According to DD-PBE0 on HSE06 geometries, hafnium at an interstitial site in diamond cubic Si (Fd-3m, No. 227) (charge 0, spin 1, about C3v symmetry, nucleus: Si with 4 Si at 2.33 to 2.35 Å, 4.54 Å from the atom with the most spin, mean of 6 alike) (remark: the ground state is unsure; sensitive to the k-mesh; the isotropic part lacks core polarization) has a ²⁹Si a<sub>iso</sub> of -11.2 MHz and an anisotropic ²⁹Si hyperfine constant b (A∥ = a + 2b) of -0.12 MHz.
According to HSE06, a substitutional boron impurity at the silicon site next to a substitutional carbon impurity at the nitrogen site in beta-Si<sub>3</sub>N<sub>4</sub> (P6<sub>3</sub>/m, No. 176) (charge +1, spin 1/2, on the N site with 3 Si at a mean 1.73 Å, about C1 symmetry, nucleus: Si with 4 N at 1.70 to 1.91 Å, 2.71 Å from the atom with the most spin) (remark: the isotropic part lacks core polarization) has a ²⁹Si a<sub>iso</sub> of -20.3 MHz and an anisotropic ²⁹Si hyperfine constant b (A∥ = a + 2b) of -2.10 MHz.